{"formula": "Hf₂TiCu₄Si₄", "sg": "Immm, #71", "xc": "r²SCAN", "interband ε2 (3 eV)": 16, "interband ε2 (5 eV)": 11}
{"formula": "Ba₂Ag₃Zn₄In", "sg": "P4̄m2, #115", "xc": "r²SCAN", "interband ε2 (0.5 eV)": 100, "interband ε2 (0.75 eV)": 54, "interband ε2 (1 eV)": 40, "interband ε2 (1.25 eV)": 32, "interband ε2 (1.5 eV)": 24, "interband ε2 (2 eV)": 13}
{"formula": "Sc₅RuIn₂", "sg": "Pbam, #55", "xc": "r²SCAN", "interband ε2 (0.5 eV)": 57, "interband ε2 (0.75 eV)": 46, "interband ε2 (1 eV)": 36, "interband ε2 (1.25 eV)": 31, "interband ε2 (1.5 eV)": 27, "interband ε2 (2 eV)": 16}
{"formula": "Sr2PdZn3", "sg": "Fmmm", "xc": "r²SCAN", "interband ε2 (3 eV)": 4.8, "interband ε2 (5 eV)": 2.7}
{"formula": "BaMg₂AgZn", "sg": "I4mm, #107", "xc": "r²SCAN", "interband ε2 (3 eV)": 3.5, "interband ε2 (5 eV)": 2.8}
{"formula": "PdCd₂Ga", "sg": "P6₃/mmc, #194", "xc": "r²SCAN", "interband ε2 (0.5 eV)": 13, "interband ε2 (0.75 eV)": 6.4, "interband ε2 (1 eV)": 9.1, "interband ε2 (1.25 eV)": 22, "interband ε2 (1.5 eV)": 23, "interband ε2 (2 eV)": 29}
{"formula": "Ni₃Cu₂Ge₂", "sg": "R3̄m, #166", "xc": "r²SCAN", "interband ε2 (3 eV)": 10, "interband ε2 (5 eV)": 9.6}
{"formula": "BaCr₂P₂", "sg": "I4/mmm, #139", "xc": "r²SCAN", "interband ε2 (3 eV)": 7.9, "interband ε2 (5 eV)": 7.3}
{"formula": "Ti6SiN4", "sg": "Cmcm", "xc": "r²SCAN", "interband ε2 (0.5 eV)": 68, "interband ε2 (0.75 eV)": 54, "interband ε2 (1 eV)": 42, "interband ε2 (1.25 eV)": 28, "interband ε2 (1.5 eV)": 28, "interband ε2 (2 eV)": 20}
{"formula": "La₃Rh₇Pt₂", "sg": "R3̄m, #166", "xc": "r²SCAN", "interband ε2 (0.5 eV)": 75, "interband ε2 (0.75 eV)": 71, "interband ε2 (1 eV)": 55, "interband ε2 (1.25 eV)": 45, "interband ε2 (1.5 eV)": 42, "interband ε2 (2 eV)": 26}
{"formula": "Pd₈AgZn₂", "sg": "C2/m, #12", "xc": "r²SCAN", "interband ε2 (3 eV)": 11, "interband ε2 (5 eV)": 5.3}
{"formula": "YbTa₂B₆", "sg": "P6/mmm, #191", "xc": "r²SCAN", "interband ε2 (0.5 eV)": 82, "interband ε2 (0.75 eV)": 56, "interband ε2 (1 eV)": 47, "interband ε2 (1.25 eV)": 35, "interband ε2 (1.5 eV)": 24, "interband ε2 (2 eV)": 19}
{"formula": "ZrRuIn₅", "sg": "P4/mmm, #123", "xc": "r²SCAN", "interband ε2 (0.5 eV)": 43, "interband ε2 (0.75 eV)": 21, "interband ε2 (1 eV)": 17, "interband ε2 (1.25 eV)": 18, "interband ε2 (1.5 eV)": 20, "interband ε2 (2 eV)": 17}
{"formula": "La₅SbTe₄", "sg": "I4/mmm, #139", "xc": "r²SCAN+rVV10", "interband ε2 (3 eV)": 4.3, "interband ε2 (5 eV)": 9.6}
{"formula": "La3Pd2Zn9", "sg": "Immm", "xc": "r²SCAN", "interband ε2 (0.5 eV)": 104, "interband ε2 (0.75 eV)": 74, "interband ε2 (1 eV)": 51, "interband ε2 (1.25 eV)": 35, "interband ε2 (1.5 eV)": 25, "interband ε2 (2 eV)": 16}
{"formula": "SrRh2InSn", "sg": "P4/nmm", "xc": "r²SCAN", "interband ε2 (0.5 eV)": 62, "interband ε2 (0.75 eV)": 61, "interband ε2 (1 eV)": 32, "interband ε2 (1.25 eV)": 27, "interband ε2 (1.5 eV)": 21, "interband ε2 (2 eV)": 13}
{"formula": "YbCuAl₂", "sg": "R3̄m, #166", "xc": "r²SCAN", "interband ε2 (3 eV)": 12, "interband ε2 (5 eV)": 6.4}
{"formula": "HfSi", "sg": "Cmcm, #63", "xc": "r²SCAN", "interband ε2 (3 eV)": 15, "interband ε2 (5 eV)": 12}
{"formula": "Ta₄NiSi", "sg": "I422, #97", "xc": "r²SCAN", "interband ε2 (0.5 eV)": 65, "interband ε2 (0.75 eV)": 61, "interband ε2 (1 eV)": 42, "interband ε2 (1.25 eV)": 38, "interband ε2 (1.5 eV)": 28, "interband ε2 (2 eV)": 18}
{"formula": "Y2ZrZn6", "sg": "P6/mmm", "xc": "r²SCAN", "interband ε2 (3 eV)": 6.9, "interband ε2 (5 eV)": 9.7}
{"formula": "Mg₆Au₅In", "sg": "Immm, #71", "xc": "r²SCAN", "interband ε2 (0.5 eV)": 91, "interband ε2 (0.75 eV)": 40, "interband ε2 (1 eV)": 37, "interband ε2 (1.25 eV)": 43, "interband ε2 (1.5 eV)": 34, "interband ε2 (2 eV)": 11}
{"formula": "Ce₃Ir₂B₂N₃", "sg": "I4/mmm, #139", "xc": "r²SCAN", "interband ε2 (0.5 eV)": 31, "interband ε2 (0.75 eV)": 24, "interband ε2 (1 eV)": 14, "interband ε2 (1.25 eV)": 12, "interband ε2 (1.5 eV)": 11, "interband ε2 (2 eV)": 11}
{"formula": "Y₈GaGe₅", "sg": "I4̄, #82", "xc": "r²SCAN", "interband ε2 (3 eV)": 9.9, "interband ε2 (5 eV)": 8.3}
{"formula": "Ca5CuAg2", "sg": "Pbam", "xc": "r²SCAN", "interband ε2 (0.5 eV)": 67, "interband ε2 (0.75 eV)": 44, "interband ε2 (1 eV)": 33, "interband ε2 (1.25 eV)": 25, "interband ε2 (1.5 eV)": 17, "interband ε2 (2 eV)": 7.0}